First-principles data

Calculations on thermal ALD of PtSi on Si-terminated PtSi(011) (axes b < a < c) from Pt(CH3)3Cp, then SiH2I2 (doses: 10 Pa for 2 s then 100 Pa for 10 s, with 5 s purges) with a mean-field microkinetic model on r²SCAN+rVV10//rev-vdW-DF2 (worse than guessing on published processes) (remark: this model missed its lab check; the model has no sink for the precursor's carbon, so any that stays limits growth; some by-products' volatility is assumed; no growth of PtSi, with solid C favoured; that may be false, as this functional puts deposition too far uphill; not yet steady) yield a net areal density of Pt atoms added per cycle at 400 °C of 0.018 atoms/nm² and a net areal density of Si atoms added per cycle at 400 °C of 0.018 atoms/nm².